First-principles data

compound; system; theory; remark; removal energy (at the easiest site found, with any ligands taken from the surface) [eV]
initially bare Ag(100), after adsorbing 0.8 O per nm²; removal of one surface atom as AgO(g), 1.33 nm² cell; RPBE//r2SCAN+rVV10; "not checked against measurements; an upper bound"; 3.38
H-passivated 4H-SiC(0001), one H per surface Si, after H→I exchange of 6.1 atoms per nm²; removal of one surface atom as SiI(g), 0.98 nm² cell; RPBE//r2SCAN+rVV10; "not checked against measurements; an upper bound; on the hexagonally stacked one of this polytype's two terraces"; 6.51
Si(111), with one OH on each top Si atom, after replacing 5.2 OH per nm² by Cl; removal of one surface atom as SiCl4(g), 1.15 nm² cell; RPBE//r2SCAN+rVV10; "not checked against measurements; an upper bound"; 4.78
GaN(10-10), with one OH on each top Ga and one H on each top N, after adsorbing 4.1 HCl per nm²; removal of one surface atom as GaCl3(g), 0.99 nm² cell; rev-vdW-DF2//r2SCAN+rVV10; "not checked against measurements; a rebuilt layer, which a real surface needn't reach; an upper bound"; 2.10
diamond(111), with one H on each top C atom, after adsorbing 4.6 H per nm²; removal of one surface atom as CH4(g), 0.88 nm² cell; HSE06//r2SCAN+rVV10; "not checked against measurements; a rebuilt layer, which a real surface needn't reach; an upper bound"; 2.90
In0.5Ga0.5As(110) at zero adsorbate coverage; removal of one surface atom as In(g), 1.46 nm² cell; r2SCAN+rVV10; "not checked against measurements; an upper bound; the alloy is an ordered stand-in"; 4.52
clean W(100) surface after uptake of 20.0 F atoms/nm²; removal of one surface atom as WF4(g), 0.80 nm² cell; r2SCAN+rVV10; "not checked against measurements; a rebuilt layer, which a real surface needn't reach; an upper bound; r2SCAN+rVV10's magnetism here may be an artefact"; 2.71
SnO2(110) (rutile), originally bare, carrying 6.2 adsorbed H per nm²; removal of one surface atom as H2O(g), 1.29 nm² cell; RPBE//r2SCAN+rVV10; "not checked against measurements; a rebuilt layer, which a real surface needn't reach; an upper bound; electrons probably enter the slab's conduction band, so it's sensitive to the cell and method; sensitive to the slab's thickness"; 0.53
clean Ru(0001) surface after uptake of 5.3 I atoms/nm²; removal of one surface atom as RuI4(g), 0.76 nm² cell; rev-vdW-DF2//r2SCAN+rVV10; "not checked against measurements; an upper bound"; 11.79
TiO2-terminated tetragonal SrTiO3(001), initially clean, with 2.5 HCl nm⁻² adsorbed; removal of one surface atom as H2O(g), 1.21 nm² cell; RPBE//r2SCAN+rVV10; "not checked against measurements; an upper bound"; 0.89
chlorine-terminated (100) surface of Si0.5Ge0.5 in the 2×1 reconstruction, each dimer atom singly capped, following adsorption of 6.5 oxygen atoms per square nanometer; removal of one surface atom as SiCl2(g), 1.23 nm² cell; HSE06//r2SCAN+rVV10; "not checked against measurements; a rebuilt layer, which a real surface needn't reach; an upper bound; one random arrangement of the alloy"; 3.00
β-Si3N4(0001) with 6.0 NH2 and 6.0 NH per nm², after adsorbing 1.3 HF per nm²; removal of one surface atom as NH3(g), 1.50 nm² cell; r2SCAN+rVV10; "not checked against measurements; an upper bound"; 0.33
HBr-adsorbed Cu2O(111) (surface density 4.8 HBr nm⁻², no preadsorbed species); removal of one surface atom as H2O(g), 1.24 nm² cell; RPBE//r2SCAN+rVV10; "not checked against measurements; a rebuilt layer, which a real surface needn't reach; an upper bound"; 0.25
clean Pd(111) surface after uptake of 3.8 Cl atoms/nm²; removal of one surface atom as PdCl2(g), 0.79 nm² cell; rev-vdW-DF2//r2SCAN+rVV10; "not checked against measurements; an upper bound; its electronic state is in doubt; r2SCAN+rVV10's magnetism here may be an artefact"; 5.35
H/ML-MoS2 at 2.9 H per nm²; removal of one surface atom as SH(g), 1.40 nm² cell; RPBE//r2SCAN+rVV10; "not checked against measurements; a rebuilt layer, which a real surface needn't reach; an upper bound"; 0.32
Ge(110):H with one H on every top-layer Ge atom, after uptake of 4.4 HCl per nm²; removal of one surface atom as GeCl2(g), 1.36 nm² cell; rev-vdW-DF2//r2SCAN+rVV10; "not checked against measurements; a rebuilt layer, which a real surface needn't reach; an upper bound"; 0.75
clean Au(100) surface after uptake of 11.9 I atoms/nm²; removal of one surface atom as AuI(g), 1.34 nm² cell; rev-vdW-DF2//r2SCAN+rVV10; "not checked against measurements; a lower structure may exist; a rebuilt layer, which a real surface needn't reach; an upper bound"; 2.40
clean Rh(100) surface after uptake of 20.9 Cl atoms/nm²; removal of one surface atom as RhCl3(g), 1.15 nm² cell; r2SCAN+rVV10; "not checked against measurements; a rebuilt layer, which a real surface needn't reach; an upper bound; r2SCAN+rVV10's magnetism here may be an artefact"; 4.13
clean Ta(110) surface after uptake of 6.5 O atoms/nm²; removal of one surface atom as TaO2(g), 0.92 nm² cell; rev-vdW-DF2//r2SCAN+rVV10; "not checked against measurements; an upper bound"; 8.80
SiO2(0001) α-quartz surface bearing 9.7 F atoms per square nanometre, after each of 4.2 O atoms per square nanometre was swapped for 2 F atoms; removal of one surface atom as SiF4(g), 1.44 nm² cell; r2SCAN+rVV10; "not checked against measurements; an upper bound"; 1.86
initially bare GaAs(110), after adsorbing 1.5 Br per nm²; removal of one surface atom as GaBr(g), 1.35 nm² cell; RPBE//r2SCAN+rVV10; "not checked against measurements; an upper bound"; 1.30
clean Cu(111) surface after uptake of 18.2 Br atoms/nm²; removal of one surface atom as CuBr(g), 0.66 nm² cell; RPBE//r2SCAN+rVV10; "not checked against measurements; a lower structure may exist; a rebuilt layer, which a real surface needn't reach; an upper bound; r2SCAN+rVV10's magnetism here may be an artefact"; 0.47
I/InP(110) with 5.4 I atoms nm⁻² adsorbed on the originally clean surface; removal of one surface atom as PI3(g), 1.47 nm² cell; HSE06//r2SCAN+rVV10; "not checked against measurements; a rebuilt layer, which a real surface needn't reach; an upper bound"; 3.19
Al2O3 (amorphous, initially bare) after 2-for-1 substitution of Br for O at 2.7 O sites per square nanometer; removal of one surface atom as AlBr3(g), 1.11 nm² cell; r2SCAN+rVV10; "not checked against measurements; a rebuilt layer, which a real surface needn't reach; an upper bound; one patch of a glass that a learned potential made"; 4.38
I/ZrN(100) with 4.8 I atoms nm⁻² adsorbed on the originally clean surface; removal of one surface atom as ZrI(g), 0.84 nm² cell; r2SCAN+rVV10; "not checked against measurements; an upper bound"; 8.47
rearranged, initially bare m-ZrO2(001) slab with O replaced at an areal density of 11.2 nm⁻² by 2 F per O; removal of one surface atom as ZrF4(g), 1.07 nm² cell; RPBE//r2SCAN+rVV10; "not checked against measurements; a rebuilt layer, which a real surface needn't reach; an upper bound"; 2.60
HF-adsorbed anatase TiO2(001) (1.6 HF/nm², initially bare); removal of one surface atom as H2O(g), 1.28 nm² cell; RPBE//r2SCAN+rVV10; "not checked against measurements; a rebuilt layer, which a real surface needn't reach; an upper bound; the starting surface has a lower form"; 2.07
initially bare hexagonal La2O3(0001) after adsorption of 11.6 HBr per nm²; removal of one surface atom as H2O(g), 1.20 nm² cell; HSE06//r2SCAN+rVV10; "not checked against measurements; a rebuilt layer, which a real surface needn't reach; an upper bound"; 0.96
O/CoSi2(111) (Si-Co-Si trilayer termination) at 12.8 O nm⁻², from the clean surface; removal of one surface atom as CoO(g), 1.10 nm² cell; rev-vdW-DF2//r2SCAN+rVV10; "not checked against measurements; a rebuilt layer, which a real surface needn't reach; an upper bound"; 9.26
clean Mo(211) surface after uptake of 8.3 Br atoms/nm²; removal of one surface atom as MoBr5(g), 0.97 nm² cell; r2SCAN+rVV10; "not checked against measurements; an upper bound; r2SCAN+rVV10's magnetism here may be an artefact"; 11.06
hydroxylated β-Ga2O3(010), with 5.8 terminal OH and 5.8 bridging OH per nm², after adsorbing 5.8 HF per nm²; removal of one surface atom as H2O(g), 1.37 nm² cell; RPBE//r2SCAN+rVV10; "not checked against measurements; an upper bound; the starting surface has a lower form"; 0.52
clean Ir(111) surface after uptake of 23.6 O atoms/nm²; removal of one surface atom as Ir(g), 0.76 nm² cell; RPBE//r2SCAN+rVV10; "not checked against measurements; a rebuilt layer, which a real surface needn't reach; an upper bound; r2SCAN+rVV10's magnetism here may be an artefact"; 6.34